Computed values

crystal & system & theory & remark & shortest Hf–O bond length [angstrom] & maximum bond distance r_max(Hf–O) [angstrom] & r(Hf-H) [angstrom] \\
\hline
hydroxyl-covered monoclinic HfO2(-111) with OH densities of 2.3 nm⁻² (terminal) and 2.3 nm⁻² (bridging) & surface Hf atom (bonded to 6 O and H; 1.7 Å below the adsorbate-free surface's top heavy atom) beside reacted Ta(NMe2)5 (turned into C10H31N5Ta (with H from the slab, on Hf and O)), adsorbed at a surface density of 0.76 × 10¹⁴ per cm² & r2SCAN+rVV10 & other products may be lower & 2.00 & 2.25 & 2.36 \\